According to ωB97M-V//ωB97X-D3(BJ), gaseous V(vinyl)4 (name: tetravinylvanadium) has a weight of V-centered 3d orbitals in the relaxed anion's excess-electron orbital of 87 %, a weight of C-centered 2p orbitals in the relaxed anion's excess-electron orbital of 12 % and a root-mean-square orbital radius r_rms of the excess electron (relaxed anion) of 1.4 angstrom.